Compound; Symmetry; Case; Method; Remark; Result; measured
Sr2Mn6Si5 (strontium manganese silicide); #139; -; PBE; -; net spin moment 1.01 μB/atom; -
Ni; Fm-3m; started as fcc; r²SCAN; -; elastic Debye temperature θD 515.3 K; Debye temperature = 450 K (calorimetric, low-temperature limit)
Mg2ZrSiO6; #146; lattice fixed to that of Mg2TiSiO6; PBE+U; doubtful; directional harmonic mean hole mass ⟨1/mh*⟩⁻¹ 2.492 mₑ; -
Y2Se2HI; #25; biaxial ε∥ = -3%, (010) plane; PBEsol; -; "strain-induced change in total energy 14.60 meV/atom; avg. in-plane stress (+ = tension) -3.511 GPa"; -
ordered Cd0.5Zn0.5S; #156; biaxial ε∥ = +2.4%, (10-10) plane; r²SCAN; -; "directional harmonic mean hole mass ⟨1/mh*⟩⁻¹ 0.564 mₑ; strain-induced change in total energy 8.244 meV/atom; avg. in-plane stress (+ = tension) 2.547 GPa"; -
SrPtSb (strontium platinum antimonide); #187; biaxial ε∥ = +0.75%, (0001) plane; PBEsol; -; cell volume per atom 26.2 Å^3/atom; -
gallium telluride (GaTe); -; nanosheet, lattice fixed to that of GaSe; PBEsol; -; computed Eg^dir 2.244 eV; -
Al2AsSb; P-4m2; +2% biaxial strain in the (001) plane; SevenNet-l3i5 (machine-learned potential); without LO-TO splitting; top zone-centre optical mode 318 cm⁻¹; -